DFT results

Q: What does HSE06 ΔSCF on r2SCAN+rVV10 geometries give for an O atom (in O2; bonded to O, and to Si of the surface) of reacted O2 (turned into CH3O2 (with CH3 from the slab, on Si)) on a-SiO2 with CH3 bonded to surface Si at 4.1 groups/nm² (adsorbed at an areal density of 0.69/nm²) (remark: its lab check passed, but had no case like this; one small patch, and a learned potential made the glass; other products may be lower)?
A: The O 1s core ionization energy (relative to the vacuum level of the surface with no adsorbate, calibrated using one experimental peak) is 538.37 eV and the XPS chemical shift of O 1s from the substrate component is 1.09 eV.